Calculated properties

SevenNet-0 (machine-learned potential) gives MgZnSi2O6 in C2/c, #15 a VRH shear modulus G of 30.88 GPa, an isotropic Young's modulus in the Voigt–Reuss–Hill (VRH) scheme of 83.32 GPa, a VRH Poisson's ratio of 0.349, a polycrystalline longitudinal sound velocity of 6.906 km/s, a S-wave velocity of the polycrystalline material of 3.324 km/s and a Debye temperature from elastic constants of 457.6 K. MACE-MPA-0 (machine-learned potential) gives K2TeCl6 in Fm-3m, #225 a VRH shear modulus G of 3.48 GPa, an isotropic Young's modulus in the Voigt–Reuss–Hill (VRH) scheme of 9.24 GPa, an elastic tensor component C11 of 11.70 GPa, an elastic tensor component C12 of 7.53 GPa, an elastic tensor component C44 of 4.91 GPa and a VRH Poisson's ratio of 0.327.